formula; case; method; remark; quadrupole coupling C_Q of ²H [MHz]; field-gradient asymmetry η
non-crystalline In–Ga–Zn oxide with [In]:[Ga]:[Zn] = 2:1:3; "H atom (neighbours Zn at 1.60 Å (which has 3 O), Zn at 1.87 Å (4 O); nearest O at 2.43 and 2.51 Å) at an O vacancy holding two H (charge 0; as two H on metals; the missing O was bonded to 2 In and 2 Zn; nearest metals In at 2.2 Å, In at 2.2 Å, Zn at 2.4 Å, Zn at 3.1 Å and Zn at 3.1 Å)"; HSE06 on r2SCAN geometries; "such values missed their lab check, which had only other elements; a learned potential made the glass"; 0.052; 0.59
amorphous In-Zn-O with In:Zn = 1:2; "H atom (neighbours Zn at 1.81 Å (which has 3 O), Zn at 1.83 Å (3 O), Zn at 1.86 Å (3 O); nearest O at 2.71 and 2.74 Å) at an O vacancy holding one H (charge +1; as H on metal; the missing O was bonded to 4 Zn; nearest metals Zn at 1.9 Å, Zn at 1.9 Å, Zn at 2.0 Å, Zn at 2.5 Å and Zn at 3.5 Å)"; HSE06 on r2SCAN geometries; "such values missed their lab check, which had only other elements; a learned potential made the glass"; -0.033; 0.56